Within r²SCAN, a (10-10)-oriented NiCoAsO<sub>6</sub> surface (space group P-31c) (outermost layer AsO<sub>2</sub> (out of CoAsO<sub>4</sub>), subsurface CoO<sub>2</sub> (out of CoAsO<sub>4</sub>) and Ni<sub>2</sub>O<sub>4</sub>) is found to have a displacement of surface oxygen atoms away from the middle of the slab of 0.19 Å and a displacement of surface arsenic atoms away from the middle of the slab of -0.38 Å.
a (010)-oriented CuGaTeSe surface (space group Cc) (outermost layer Cu, subsurface GaTeSe) was studied in r2SCAN+rVV10, where its displacement of surface copper atoms away from the middle of the slab equals -0.67 Å.
Within r²SCAN, a (111)-oriented Cr<sub>3</sub>Al surface (space group Pm-3n) (outermost layer half a layer of Al, subsurface 3 Cr) is found to have a displacement of surface aluminum atoms away from the middle of the slab of -0.12 Å.
Within r²SCAN, a (100)-oriented Sm<sub>5</sub>Ir<sub>2</sub> surface (space group C2/c) (outermost layer Sm, subsurface Ir) is found to have a displacement of surface samarium atoms away from the middle of the slab of -0.17 Å.